Simulation summary

elemental silicon (Si), interstitial Cr atom (Cr(i)), total spin moment of 5 μB in the +1 charge state and 4 μB in the 0 charge state by r²SCAN (remark: this method missed its lab check) => charge-state transition level (1+/0) referenced to the VBM 0.73 eV, charge-state transition level (1+/0) under the CBM 0.04 eV [expt.: Si (Fd-3m): defect level above the valence band = 0.95 eV (for Cr, donor (0/+), interstitial), defect level below the conduction band = 0.22 eV (for Cr, donor, 0/+, interstitial)]
CH3C(CH2)C(CH2)CH2/Ru(10-15) by r2SCAN+rVV10//rev-vdW-DF2 (remark: the same calculation in rev-vdW-DF2 missed its lab check) => formation energy ΔEf with respect to gaseous CH4 and H2 3.38 eV
amorphous Ga-Zn-O with Ga:Zn = 1:2, Zn atom (bonded to 4 O; 2.36 Å from the defect) at interstitial H (charge -1; as a hydroxyl; nearest metals Zn at 2.4 Å, Ga at 2.5 Å, Zn at 2.5 Å, Zn at 2.5 Å and Ga at 3.0 Å) by LAK on r2SCAN geometries (remark: such values missed their lab check; a learned potential made the glass; metals trap two of the electrons, and in HSE06 such forms are almost never as stable as charge +1) => QCC C_Q for Zn-67 -29.2 MHz
a-InGaZnO4, O atom (bonded to 1 In and 2 Ga; 3.20 Å from the defect) at an O vacancy (charge 0; the missing O was bonded to 1 In and 3 Zn; nearest metals Zn at 1.6 Å, Zn at 1.8 Å, In at 1.9 Å, Zn at 2.5 Å and Ga at 3.3 Å) by LAK on r2SCAN geometries (remark: such values missed their lab check; a learned potential made the glass) => ¹⁷O quadrupolar coupling constant C_Q 4.05 MHz